Calculated properties

CsPb2Cl5 (Immm), (100) surface, 8.7 Å film | DFT (PBEsol) | ionisation energy: 6.3 eV
Au2Cu3 (Immm) | MACE-MPA-0 (machine-learned potential) | cell volume per atom: 15 Å³ per atom
Cu4BaP2 (R-3m) | PET-MAD-S 1.6 (machine-learned potential) | elastic modulus C44: 24.32 GPa | Poisson's ratio from the Hill-averaged bulk and shear moduli: 0.367 | vL (polycrystal): 4.297 km s⁻¹ | transverse elastic wave velocity in the polycrystal: 1.969 km s⁻¹ | ΘD (elastic): 258.9 K
Pt2CaB2C (I4/mmm), neutral B vacancy defect (Vac_B), 30-atom cell, from the pure elements | DFT (r2SCAN) | energy of formation: 3.0 eV
Y2PTe (R3m), S substituting for P, 25% S | r²SCAN+SOC | DOS near EF (about ±0.4 eV): 0.406 states/eV per atom
K2TlCl3 (Immm), (001) surface, 13.3 Å film | hybrid DFT (HSE06) | theoretical band-gap energy: 4.6 eV
AuFe2Zr3 (P4/mmm), (101) surface plane, 11.8 Å film | DFT (PBEsol) | average nearest-neighbor distance ⟨dNN⟩: 2.634 Å | film thickness (nucleus to nucleus): 10.16 Å | shortest interatomic distance: 2.414 Å
Pt12FeHf3 (P4/mmm), neutral Fe antisite on the Hf site (Fe_Hf) (site 1 of 2), 32-atom cell | DFT (PBEsol) | DOS near EF (about ±0.4 eV): 0.671 states/eV per atom | electron spin polarization in an energy window around EF: -33.26 % | net μ_spin per cell: 14.24 μB | largest single-site spin moment (m_max): 3.471 μB
MoHfN2 (Pnma), (100) surface plane, 5.4 Å film | hybrid DFT (HSE06) | work function: 4.6 eV
ordered HfS1.5Se0.5, P on the Se site (P_Se) in a sheet, 1 in 6 | DFT (PBEsol) | theoretical width of the largest electronic gap close to EF: 0.709 eV | theoretical electronic gap between occupied and empty levels: 0.000 eV
Tl2HSBr (P21/m) | N12 | theoretical direct band gap: 1.956 eV
AlSiCN (P3m1) | HSEsol | theoretical direct band gap: 5.341 eV
Ti2ScN3 (Immm) | DFT (PBEsol) | formation enthalpy: -2.0 eV/atom
Co3Pd3Ni (R3m), (11-20) surface, 3.9 Å film | DFT (r2SCAN) | work function: 4.5 eV
Cu3Si (Pm-3m), (111) surface, 10.4 Å film | DFT (PBEsol) | work function: 4.9 eV
Ga3Sr2 (Cmcm) | DFT (r2SCAN) | cell volume per atom: 28 Å³ per atom
Nb2Ru (P-3m1), neutral Nb vacancy (next to 2 Nb and 6 Ru), 54-atom cell, Ru-rich | AM05 (remark: doubtful: it includes the strain energy of another functional's geometry) | energy of formation: 3.0 eV
Ti8CN4 (P-4m2), Sn substituting for Ti (site 1 of 4), 1 in 16 | DFT (r2SCAN) | lattice parameter a: 4.226 Å | lattice parameter c: 8.667 Å | mean dopant–neighbour distance over the 4 closest atoms: 2.242 Å | change in cell volume per atom: 1.880 %
Cu2Ag5 (R-3m), In on the Ag site (In_Ag) (site 1 of 3), 1 in 20 | DFT (PBEsol) (remark: doubtful) | substitution energy E_sub: -0.3 eV
ZnSnGe2O6 (R3), neutral O vacancy defect (Vac_O) (2-fold site), 40-atom cell, from the pure elements | DFT-LDA (remark: doubtful: it includes the strain energy of another functional's geometry) | energy of formation: 3.6 eV
Ta5W4Cu (P4/mmm), (110) surface, 9.1 Å film | WC (remark: doubtful: it includes the strain energy of another functional's geometry) | E_surf: 3.1 J m-2
Cu6Pd6Y (C2/m) | GAM | DOS near EF (about ±0.4 eV): 0.310 states/eV per atom
Nb2CSb (R-3m), (11-20) surface, 11.4 Å film | DFT (PBEsol) | DOS near EF (about ±0.2 eV): 0.741 states/eV per atom
In2AuPt11Sc2 (I4/mmm) | DFT (r2SCAN) | mass density: 17.10 g/cc | average nearest-neighbor distance ⟨dNN⟩: 2.822 Å | lattice parameter a: 5.695 Å | lattice parameter c: 15.95 Å | average distance between Pt and its 12 nearest neighbours: 2.838 Å | average distance between Au and its 12 nearest neighbours: 2.832 Å
Bi2CuY (P4/nmm), (100) surface plane, 9.0 Å film | DFT (PBEsol) | DOS near EF (about ±0.2 eV): 0.506 states/eV per atom
HgMnCd2Te4 (Pmm2), Bi on the Mn site (Bi_Mn), 1 in 4 | hybrid DFT (HSE06) (remark: doubtful: it includes the strain energy of another functional's geometry) | substitution energy E_sub: 2.7 eV
NaPb2O6I (P21/c), Cl substituting for O (site 1 of 3), 1 in 24 | hybrid DFT (HSE06) | lattice parameter a: 6.142 Å | lattice parameter b: 5.758 Å | lattice parameter c: 10.29 Å | change in cell volume per atom: 6.438 %
Hf6PtIn2 (P-62m), neutral Hf vacancy (14-fold site), 27-atom cell, from the pure elements | hybrid DFT (HSE06) (remark: doubtful: it includes the strain energy of another functional's geometry) | energy of formation: 2.9 eV
Ga4InTe7 (Pmn21), neutral Ga vacancy defect (Vac_Ga) (site 1 of 2), 24-atom cell, from the pure elements | PBEsol+D3(BJ) (remark: doubtful: it includes the strain energy of another functional's geometry) | energy of formation: 1.9 eV
La2Rh4AlGe3 (P-4m2) | HISS | DOS near EF (about ±0.4 eV): 0.480 states/eV per atom
Ti8HfNi9 (P31m) | WC | DOS near EF (about ±0.4 eV): 1.181 states/eV per atom
vanadium digermanide (VGe2) (P6222) | PET-OMat-S (machine-learned potential) | elastic modulus C44: 91.71 GPa | Poisson's ratio from the Hill-averaged bulk and shear moduli: 0.218 | vL (polycrystal): 5.869 km s⁻¹ | transverse elastic wave velocity in the polycrystal: 3.524 km s⁻¹ | ΘD (elastic): 472.0 K